DFT results

PtCu₄Ag (space group No. 12) by DFT (r2SCAN) → density ρ 11.73 g/cc, nearest-neighbor distance averaged over all atoms 2.567 Å, lattice constant a 8.878 Å, b lattice parameter 2.757 Å, lattice constant c 7.015 Å, lattice parameter β (conventional cell) 113.2 deg
Nb₈TaAl₃Mo₄ (space group No. 221) by DFT (r2SCAN) → density ρ 8.473 g/cc, nearest-neighbor distance averaged over all atoms 2.784 Å, lattice constant a 6.481 Å, mean interatomic distance between aluminum and its 8 nearest neighbouring atoms 2.821 Å, mean interatomic distance between tantalum and its 8 nearest neighbouring atoms 2.762 Å
SrMgO₂ (space group No. 152) by hybrid DFT (HSE06) → density ρ 3.912 g/cc, nearest-neighbor distance averaged over all atoms 2.070 Å, lattice constant a 5.688 Å, lattice constant c 6.542 Å, mean interatomic distance between strontium and its 4 nearest neighbouring atoms 2.498 Å
Ti5MoSi2 (space group P-4m2) by DFT (r2SCAN) → density ρ 5.336 g/cc, nearest-neighbor distance averaged over all atoms 2.538 Å, lattice constant a 4.953 Å, lattice constant c 4.965 Å, mean interatomic distance between titanium and its 14 nearest neighbouring atoms 2.883 Å
Ba4Si2Te7S (space group Pm) by DFT (r2SCAN) → density ρ 4.772 g/cc, nearest-neighbor distance averaged over all atoms 2.660 Å, lattice constant a 7.054 Å, b lattice parameter 11.22 Å, lattice constant c 7.180 Å, lattice parameter β (conventional cell) 110.4 deg
ZrGeSSe₃ (space group No. 1) by rev-vdW-DF2 → density ρ 4.878 g/cc, nearest-neighbor distance averaged over all atoms 2.483 Å, lattice constant a 6.657 Å, b lattice parameter 7.204 Å, lattice constant c 7.499 Å, mean interatomic distance between zirconium and its 6 nearest neighbouring atoms 2.671 Å
Co₃NiCu₆ (space group No. 5) by DFT (r2SCAN) → density ρ 9.172 g/cc, nearest-neighbor distance averaged over all atoms 2.455 Å, lattice constant a 4.302 Å, b lattice parameter 12.70 Å, lattice constant c 4.304 Å, lattice parameter β (conventional cell) 108.2 deg
Cd₃HgO₄ (space group No. 47) by r2SCAN+D3(BJ) → density ρ 9.341 g/cc, nearest-neighbor distance averaged over all atoms 2.349 Å, lattice constant a 3.361 Å, b lattice parameter 4.725 Å, lattice constant c 6.738 Å, mean interatomic distance between mercury and its 2 nearest neighbouring atoms 2.362 Å
Cd3Zn3Te3SSe2 (space group Cm) by hybrid DFT (HSE06) → density ρ 5.431 g/cc, nearest-neighbor distance averaged over all atoms 2.566 Å, lattice constant a 18.64 Å, b lattice parameter 4.291 Å, lattice constant c 8.690 Å, lattice parameter β (conventional cell) 103.2 deg
Ga4SiGeO2 (space group C2) by DFT (r2SCAN) → density ρ 5.085 g/cc, nearest-neighbor distance averaged over all atoms 2.152 Å, mean interatomic distance between silicon and its 4 nearest neighbouring atoms 2.370 Å, mean interatomic distance between germanium and its 4 nearest neighbouring atoms 2.398 Å
BaSrLi₂Bi₂Te₆ (space group No. 6) by hybrid DFT (HSE06) → density ρ 5.821 g/cc, nearest-neighbor distance averaged over all atoms 2.992 Å, lattice constant a 9.382 Å, b lattice parameter 4.522 Å, lattice constant c 9.861 Å, lattice parameter β (conventional cell) 104.1 deg
silver niobium oxide (space group No. 14) by DFT (r2SCAN) → density ρ 6.753 g/cc, nearest-neighbor distance averaged over all atoms 1.999 Å, lattice constant a 5.592 Å, b lattice parameter 5.507 Å, lattice constant c 7.947 Å, lattice parameter β (conventional cell) 91.27 deg [expt.: AgNbO3 (perovskite type): density = 6.782 g/cm³ (X-ray cell volume)]
FeCo₃Rh₄As₈ (space group No. 8) by DFT (r2SCAN) → density ρ 8.936 g/cc, nearest-neighbor distance averaged over all atoms 2.374 Å, lattice constant a 10.90 Å, b lattice parameter 7.102 Å, lattice constant c 8.081 Å, lattice parameter β (conventional cell) 132.4 deg
TaNb3Pt12 (space group Fmm2) by DFT (r2SCAN) → density ρ 18.60 g/cc, nearest-neighbor distance averaged over all atoms 2.777 Å, lattice constant a 9.177 Å, b lattice parameter 11.14 Å, lattice constant c 9.785 Å, mean interatomic distance between tantalum and its 12 nearest neighbouring atoms 2.801 Å
Fe3Pd3PtNi2 (space group Cm) by DFT (r2SCAN) → density ρ 11.13 g/cc, nearest-neighbor distance averaged over all atoms 2.575 Å, lattice constant a 8.290 Å, b lattice parameter 3.820 Å, lattice constant c 7.885 Å, lattice parameter β (conventional cell) 107.2 deg
ZrV2N4 (space group Cmcm) by DFT (r2SCAN) → density ρ 6.112 g/cc, nearest-neighbor distance averaged over all atoms 2.002 Å, lattice constant a 2.938 Å, b lattice parameter 9.448 Å, lattice constant c 9.755 Å, mean interatomic distance between vanadium and its 6 nearest neighbouring atoms 2.009 Å
Fe₄CoSb₄ (space group No. 87) by DFT (PBEsol) → density ρ 8.261 g/cc, nearest-neighbor distance averaged over all atoms 2.492 Å, lattice constant a 9.045 Å, lattice constant c 3.780 Å, mean interatomic distance between iron and its 9 nearest neighbouring atoms 2.559 Å, mean interatomic distance between cobalt and its 9 nearest neighbouring atoms 2.547 Å
ScTi3Co2Ni6 (space group Cm) by DFT (r2SCAN) (remark: doubtful: a missing or small moment may come from starting with too little spin, or none) → density ρ 7.326 g/cc, nearest-neighbor distance averaged over all atoms 2.432 Å, lattice constant a 8.245 Å, b lattice parameter 4.699 Å, lattice constant c 8.147 Å, mean interatomic distance between cobalt and its 6 nearest neighbouring atoms 2.380 Å
W₃TeO₁₂ (space group No. 148) by DFT (r2SCAN) → density ρ 7.174 g/cc, lattice constant a 5.153 Å, lattice constant c 26.30 Å, mean interatomic distance between tellurium and its 6 nearest neighbouring atoms 1.900 Å, mean interatomic distance between tungsten and its 6 nearest neighbouring atoms 1.905 Å
V3CrRh20 (space group Fmm2) by DFT (r2SCAN) → density ρ 11.61 g/cc, nearest-neighbor distance averaged over all atoms 2.640 Å, lattice constant a 8.563 Å, b lattice parameter 16.18 Å, lattice constant c 9.342 Å, mean interatomic distance between chromium and its 12 nearest neighbouring atoms 2.662 Å
Cd₂Ga₈P₈SeS (space group No. 6) by hybrid DFT (HSE06) → density ρ 4.416 g/cc, nearest-neighbor distance averaged over all atoms 2.383 Å, lattice constant a 6.757 Å, b lattice parameter 3.903 Å, lattice constant c 16.43 Å, lattice parameter β (conventional cell) 97.87 deg
Hf₃ZrSn₂S₄Se₈ (space group No. 8) by r2SCAN+D3(BJ) → density ρ 6.116 g/cc, nearest-neighbor distance averaged over all atoms 2.622 Å, lattice constant a 37.14 Å, b lattice parameter 3.734 Å, lattice constant c 6.458 Å, lattice parameter β (conventional cell) 100.0 deg
PdPt₂NiS₈ (space group No. 12) by HSE06+D3 → density ρ 5.884 g/cc, nearest-neighbor distance averaged over all atoms 2.299 Å, lattice constant a 11.76 Å, b lattice parameter 6.920 Å, lattice constant c 6.841 Å, lattice parameter β (conventional cell) 124.6 deg
Mn₅FeC₂ (space group No. 31) by DFT (PBEsol) → density ρ 8.368 g/cc, nearest-neighbor distance averaged over all atoms 1.953 Å, lattice constant a 6.550 Å, b lattice parameter 4.898 Å, lattice constant c 4.386 Å, mean interatomic distance between manganese and its 2 nearest neighbouring atoms 1.972 Å